Computed values

crystal  space group  functional  remark  highest zone-center phonon [cm⁻¹]
ordered MgS₀.₈Te₀.₂  No. 119  r2SCAN  without LO-TO splitting  390